Calculated properties

## dissociation of adsorbed SiCl$_3$F into adsorbed SiCl$_3$ and F on the Co/Si-terminated CoSi$_2$(110) surface
RPBE//rev-vdW-DF2 results
remark: the path may rise further; only an estimate, as no saddle converged; the reactant is unbound in this method, so this means little
activation energy from the adsorbed reactant: 0.91 eV

## CF2 adsorbed on bare Ru(10-10), coverage 1.09 per nm², reacted: split into CF (on Ru) and F (on Ru), 1 C-F bond opened
rev-vdW-DF2 results
remark: the same calculation in r2SCAN+rVV10 missed its lab check; other products may be lower
energy of reactive adsorption from the gas phase, negative for exothermic adsorption: -4.17 eV

## O dangling bond (backed by one Si) with added H near the interface of amorphous SiO2 on monolayer MoS2, 0.8 angstroms inside the SiO$_2$ (amorphous) from interface 2
HSE06+D3(BJ) results
remark: one site in one model; a lower structure may be missing; this method missed its lab check
binding energy (positive if bound) relative to interstitial H 5.1 Å into the amorphous SiO2 (Fermi level at mid-gap of monolayer MoS2): 3.46 eV
binding energy (positive if bound) relative to interstitial H 5.1 Å into the amorphous SiO2 (Fermi level at the CBM of monolayer MoS2): 3.01 eV

## Hf(NEtMe)4 adsorbed on bare GaAs(110), molecular adsorption, coverage 0.55 nm⁻²
HSE06-D3//r²SCAN+rVV10 results
remark: the same calculation in r2SCAN+rVV10 missed its lab check
adsorption energy, negative when adsorption is favourable: -2.08 eV